Calculated properties

The (100) surface of rock-salt LaO in Fm-3m was studied in r2SCAN (remark: on (100), next to La), where its NH3 dissociation barrier relative to the adsorbed molecule at the r2SCAN level equals 1.15 eV, its Ea(NH3(g) dissociative adsorption, r2SCAN) equals 0.44 eV, its r²SCAN co-adsorption energy of adjacent NH3 fragments equals -1.44 eV and its r2SCAN saddle-point energy for NH3 dissociation equals 0.443 eV.
Within r2SCAN, the (101) face of Ta6V3Ni3C2 in Imm2, no. 44 (remark: on the Ta side of (101), N next to Ta and V, H to V) is found to have a NH3 dissociation barrier relative to the adsorbed molecule at the r2SCAN level of 0.43 eV and a r2SCAN saddle-point energy for NH3 dissociation of -0.866 eV.
The (001) face of BaMn2Ge2 in I4/mmm, no. 139 was studied in r2SCAN (remark: on (001), N next to Ba, H to Ba and Ge), where its NH3 dissociation barrier relative to the adsorbed molecule at the r2SCAN level equals 1.23 eV, its Ea(NH3(g) dissociative adsorption, r2SCAN) equals 0.60 eV and its r2SCAN saddle-point energy for NH3 dissociation equals 0.599 eV.
The (100) face of Ba4ZnO in Cmcm, no. 63 was studied in r2SCAN (remark: on (100), N next to Ba, H to Ba and Zn), where its NH3 dissociation barrier relative to the adsorbed molecule at the r2SCAN level equals 0.83 eV, its Ea(NH3(g) dissociative adsorption, r2SCAN) equals 0.22 eV, its r²SCAN co-adsorption energy of adjacent NH3 fragments equals -1.53 eV and its r2SCAN saddle-point energy for NH3 dissociation equals 0.221 eV.
The (010) face of Nd3SbSe2 in Immm, no. 71 was studied in r2SCAN (remark: on (010), N next to Nd, H to Nd and Sb), where its NH3 dissociation barrier relative to the adsorbed molecule at the r2SCAN level equals 1.70 eV, its Ea(NH3(g) dissociative adsorption, r2SCAN) equals 0.82 eV and its r2SCAN saddle-point energy for NH3 dissociation equals 0.815 eV.
The (310) face of Sc6As2S in C2/m, no. 12 was studied in r2SCAN (remark: on (310), next to Sc), where its NH3 dissociation barrier relative to the adsorbed molecule at the r2SCAN level equals 0.73 eV, its r²SCAN co-adsorption energy of adjacent NH3 fragments equals -2.49 eV and its r2SCAN saddle-point energy for NH3 dissociation equals -0.256 eV.
Within r2SCAN, the (001) surface of Ba3O in Cmme (remark: on (001), next to Ba) is found to have a NH3 dissociation barrier relative to the adsorbed molecule at the r2SCAN level of 0.94 eV, an Ea(NH3(g) dissociative adsorption, r2SCAN) of 0.31 eV, a r²SCAN co-adsorption energy of adjacent NH3 fragments of -1.98 eV and a r2SCAN saddle-point energy for NH3 dissociation of 0.313 eV.
Within r2SCAN, the (100) face of Gd3HgC in Pm-3m, no. 221 (remark: on the Gd2C side of (100), N next to Gd, H to C and Gd) is found to have a NH3 dissociation barrier relative to the adsorbed molecule at the r2SCAN level of 0.57 eV and a r2SCAN saddle-point energy for NH3 dissociation of -0.113 eV.
The (102) face of CdIn2GeAs4 in I-42m, no. 121 was studied in r2SCAN (remark: on (102), N next to Ge, H to As), where its NH3 dissociation barrier relative to the adsorbed molecule at the r2SCAN level equals 1.22 eV, its Ea(NH3(g) dissociative adsorption, r2SCAN) equals 0.13 eV, its r²SCAN co-adsorption energy of adjacent NH3 fragments equals -0.51 eV and its r2SCAN saddle-point energy for NH3 dissociation equals 0.132 eV.
Within r2SCAN, the (001) face of Er5NiS4 in I4/m, no. 87 (remark: on (001), N next to Er and Ni, H to Ni) is found to have a NH3 dissociation barrier relative to the adsorbed molecule at the r2SCAN level of 0.59 eV and a r2SCAN saddle-point energy for NH3 dissociation of -0.421 eV.
Within r2SCAN, the (10-10) face of Sc2InTe in P63/mmc, no. 194 (remark: on (10−10), next to Sc) is found to have a NH3 dissociation barrier relative to the adsorbed molecule at the r2SCAN level of 0.99 eV and a r2SCAN saddle-point energy for NH3 dissociation of -0.15 eV.
Within r2SCAN, the (10-10) face of Sc3Bi2Se in P63/mmc, no. 194 (remark: on (10−10), N next to Sc, H to Bi and Sc) is found to have a NH3 dissociation barrier relative to the adsorbed molecule at the r2SCAN level of 0.74 eV and a r2SCAN saddle-point energy for NH3 dissociation of -0.711 eV.
The (100) face of La3Au7Ge4 in C2/m, no. 12 was studied in r2SCAN (remark: on (100), N next to La, H to Ge and La), where its NH3 dissociation barrier relative to the adsorbed molecule at the r2SCAN level equals 0.91 eV, its r²SCAN co-adsorption energy of adjacent NH3 fragments equals -0.93 eV and its r2SCAN saddle-point energy for NH3 dissociation equals -0.026 eV.
The (001) face of Ba4Zn3Al in Pmm2, no. 25 was studied in r2SCAN (remark: on the first side of (001), N next to Ba, H to Ba and Zn), where its NH3 dissociation barrier relative to the adsorbed molecule at the r2SCAN level equals 0.80 eV, its Ea(NH3(g) dissociative adsorption, r2SCAN) equals 0.25 eV, its r²SCAN co-adsorption energy of adjacent NH3 fragments equals -1.68 eV and its r2SCAN saddle-point energy for NH3 dissociation equals 0.255 eV.
Within r2SCAN, the (001) surface of Hf2SiAs3 in P-4m2 (remark: on (001), N next to Hf, H to As) is found to have a NH3 dissociation barrier relative to the adsorbed molecule at the r2SCAN level of 1.54 eV, an Ea(NH3(g) dissociative adsorption, r2SCAN) of 0.89 eV, a r²SCAN co-adsorption energy of adjacent NH3 fragments of 0.54 eV and a r2SCAN saddle-point energy for NH3 dissociation of 0.893 eV.
The (100) face of Sc4Ge3 in I-43d, no. 220 was studied in r2SCAN (remark: on the second side of (100), N next to Sc, H to Ge and Sc), where its NH3 dissociation barrier relative to the adsorbed molecule at the r2SCAN level equals 0.88 eV, its r²SCAN co-adsorption energy of adjacent NH3 fragments equals -1.73 eV and its r2SCAN saddle-point energy for NH3 dissociation equals -0.529 eV.
Within r2SCAN, the (110) face of Ni2TaAl in Fm-3m, no. 225 (remark: on (110), N next to Ta, H to Ni and Ta) is found to have a NH3 dissociation barrier relative to the adsorbed molecule at the r2SCAN level of 0.85 eV, a r²SCAN co-adsorption energy of adjacent NH3 fragments of -2.14 eV and a r2SCAN saddle-point energy for NH3 dissociation of -0.622 eV.
The (100) face of LiSc3Te4 in I4/mmm, no. 139 was studied in r2SCAN (remark: on (100), N next to Sc, H to Sc and Te), where its NH3 dissociation barrier relative to the adsorbed molecule at the r2SCAN level equals 2.05 eV, its Ea(NH3(g) dissociative adsorption, r2SCAN) equals 1.02 eV and its r2SCAN saddle-point energy for NH3 dissociation equals 1.018 eV.
Within r2SCAN, the (010) face of Ca7Pb3O2 in Cmmm, no. 65 (remark: on (010), N next to Ca, H to Ca and Pb) is found to have a NH3 dissociation barrier relative to the adsorbed molecule at the r2SCAN level of 1.50 eV, an Ea(NH3(g) dissociative adsorption, r2SCAN) of 0.66 eV and a r2SCAN saddle-point energy for NH3 dissociation of 0.665 eV.
Within r2SCAN, the (100) face of Sc3MgO in Pm-3m, no. 221 (remark: on the Sc2O side of (100), next to Sc) is found to have a NH3 dissociation barrier relative to the adsorbed molecule at the r2SCAN level of 0.56 eV, a r²SCAN co-adsorption energy of adjacent NH3 fragments of -2.75 eV and a r2SCAN saddle-point energy for NH3 dissociation of -0.317 eV.
The (10-14) surface of Sc2AsS in R-3m was studied in r2SCAN (remark: on (10−14), N next to Sc, H to As and Sc), where its NH3 dissociation barrier relative to the adsorbed molecule at the r2SCAN level equals 1.60 eV, its Ea(NH3(g) dissociative adsorption, r2SCAN) equals 0.66 eV, its r²SCAN co-adsorption energy of adjacent NH3 fragments equals 0.60 eV and its r2SCAN saddle-point energy for NH3 dissociation equals 0.662 eV.
Within r2SCAN, the (110) surface of Ni2TiAl in Fm-3m (remark: on (110), N next to Ti, H to Ni and Ti) is found to have a NH3 dissociation barrier relative to the adsorbed molecule at the r2SCAN level of 0.85 eV and a r2SCAN saddle-point energy for NH3 dissociation of -0.449 eV.
The (001) face of Pb2CdO2Br2 in C2/m, no. 12 was studied in r2SCAN (remark: on (001), N next to Pb, H to O), where its NH3 dissociation barrier relative to the adsorbed molecule at the r2SCAN level equals 1.66 eV, its Ea(NH3(g) dissociative adsorption, r2SCAN) equals 1.38 eV, its r²SCAN co-adsorption energy of adjacent NH3 fragments equals 1.37 eV and its r2SCAN saddle-point energy for NH3 dissociation equals 1.384 eV.
The (11-20) face of Fe5Co2 in R-3m, no. 166 was studied in r2SCAN (remark: on (11−20), next to Fe), where its NH3 dissociation barrier relative to the adsorbed molecule at the r2SCAN level equals 0.98 eV, its Ea(NH3(g) dissociative adsorption, r2SCAN) equals 0.16 eV, its r²SCAN co-adsorption energy of adjacent NH3 fragments equals -1.23 eV and its r2SCAN saddle-point energy for NH3 dissociation equals 0.157 eV.